Simulation summary

formula & system & functional & remark & result \\
\hline
gaseous IrCp(CO)(PEt3) & - & ωB97M-V//PBE0-D3(BJ) & - & spin multiplicity of the lowest-energy spin state 1 \\
an isolated pair of neutral Li and Mg atoms & lowest electronic state found, the interaction energy over the bare nuclei's repulsion & scalar-relativistic r2SCAN & not checked against measurements & ratio of the interatomic potential to the unscreened nuclear Coulomb repulsion at 2 Å 0.00471; ratio of the interatomic potential to the unscreened nuclear Coulomb repulsion at 2.2 Å 0.00214; ratio of the interatomic potential to the unscreened nuclear Coulomb repulsion at 2.4 Å 0.000308; ratio of the interatomic potential to the unscreened nuclear Coulomb repulsion at 2.6 Å -0.000893 \\
the gas-phase ligand exchange WOCl4 + AlH(CH3)2 → WH(O)Cl3 + Al(CH3)2Cl & - & transition-state theory with Eckart tunneling on PBE0-D3(BJ)//ωB97X-D3(BJ) & not checked against measurements; in ωB97M-V at 300 °C it's limited by collisions, so only an upper bound; one step's saddle wasn't found in DFT; overstated, as the saddle lies below the reactants & log10 rate constant (cm3 molecule-1 s-1, 100 °C, high-P limit) -9.5; log10 rate constant (cm3 molecule-1 s-1, 200 °C, high-P limit) -9.5; log10 rate constant (cm3 molecule-1 s-1, 300 °C, high-P limit) -9.4; log10 rate constant (cm3 molecule-1 s-1, 400 °C, high-P limit) -9.4 \\
gas-phase reaction [Sc(NEtMe)3]2 → 2 Sc(NEtMe)3 & - & r2SCAN-D4//PBE0-D3(BJ) & not checked against measurements & dissociation enthalpy at 298 K 236.2 kJ/mol \\
TeO(C₂H₄NO₂)(OH)₄⁻ (aq) & octahedral, singlet, ligand bound by 1 amine N; ligand, in any protonation state: glycinate & ωB97M-V/SMD//B3LYP-D4 with no outer waters & - & Te–N(amine) Wiberg bond index 0.38; Te–O(oxo) Wiberg bond order 0.92; WBI_min(Te–OH) 0.56; maximum tellurium–hydroxide bond order (Wiberg) 0.64 \\
loss of one Si atom from adsorbed SiOH to the Ru(101̄5) surface, leaving OH* and Si* & - & optB88-vdW//rev-vdW-DF2 & the same calculation in rev-vdW-DF2 missed its lab check & activation energy (E_a) relative to the adsorbed reactant state 0.96 eV \\
otherwise H-saturated Si(110) & reaction Si4H10(g) → Si2H5* + Si2H5* (dissociative adsorption) at two bonded surface atoms (bare Si and bare Si), 1.25 nm² cell & HSE06-D3(BJ)//r2SCAN+rVV10 & r2SCAN+rVV10 missed its lab check on barriers; a lower path may exist; crowded by its periodic images & transition-state energy relative to the adsorbed state 0.58 eV; ΔE_TS with reactants at infinite separation as reference -0.43 eV; reverse reaction barrier 2.48 eV; effective energy barrier (largest climb from any state to any later state on the path) 0.58 eV \\
Si3N4 & recoiling Si atom, β-Si3N4 structure, bonded to 4 N, 182-atom cell at 0 K, kicked along [-0.9 -0.1 1 -0.09], 56° from pointing at a bonded neighbour, on a line that passes 1.3 Å from the N atom 3.0 Å ahead, one trajectory after a recoil of 81 eV & RPBE on r2SCAN geometries & not checked against measurements & excess potential energy ΔE_pot over the pristine lattice at the trajectory's highest-energy snapshot 53.18 eV \\
InGaZnO₄ (amorphous, quench rate = 3 K/ps) & O atom (bonded to 1 Ga and 2 Zn; 3.97 Å from the defect) at an O vacancy holding two H (charge +2; as one H on metal and a hydroxyl; the missing O was bonded to 2 In and 1 Ga; nearest metals Ga at 1.9 Å, In at 2.0 Å, In at 2.3 Å, Ga at 3.3 Å and Zn at 3.6 Å) & r2SCAN & such values missed their lab check; a learned potential made the glass & ¹⁷O C_Q 4.72 MHz; asymmetry η_Q of the quadrupole coupling tensor 0.59 \\
MoO₂Cl₂ on the Mo/Si-terminated (110) surface of tetragonal MoSi₂ & - & detailed balance with unit sticking on rev-vdW-DF2 & this method missed its lab check on binding energies & common logarithm of the desorption rate coefficient k_des in s⁻¹ at 200 °C -20.1; common logarithm of the desorption rate coefficient k_des in s⁻¹ at 300 °C -13.4; common logarithm of the desorption rate coefficient k_des in s⁻¹ at 400 °C -8.7 \\
amorphous In-Ga-Zn-O (In:Ga:Zn = 2:1:3) & Zn atom (bonded to 4 O; 3.56 Å from the defect) at an O vacancy holding one H (charge +1; as H on metal; the missing O was bonded to 1 In and 2 Zn; nearest metals Zn at 2.0 Å, Zn at 2.2 Å, In at 2.5 Å, Zn at 3.0 Å and In at 3.1 Å) & r2SCAN & not checked against measurements; a learned potential made the glass; without the cell's charged background, about 0.2 eV higher per unit of positive charge; with the core hole its sign may differ & Zn 1s binding energy shift without final-state effects, relative to the Zn average in the defect-free film 0.07 eV; Zn 1s binding energy shift in the initial-state approximation, relative to the same atom without the defect -0.05 eV \\
interstitial O at the Σ9 (114)[1-10] symmetric tilt grain boundary in bcc Mo & one O atom per 0.21 nm² of boundary, pulled along its normal at 0 K with the lateral lattice held, 36-site bicrystal 4.5 Å across at its narrowest with boundaries 14 Å apart & r2SCAN & not checked against measurements; usually a few % past an instability & theoretical tensile strength (peak normal stress) 21.8 GPa \\